DFT results

Calculations on a vdW heterobilayer (top layer HfS2, bottom layer ZrS2, 0° twist, AbC BcA stacking) (stacking listed bottom to top, anions in uppercase, layers strained to a common in-plane lattice constant) with rev-vdW-DF2 (remark: not checked against measurements; sensitive to the choice of valence shells) yield an E − E(AbC AbC) of 27.92 meV per unit cell and an interlayer distance between facing atomic planes of 3.081 Å.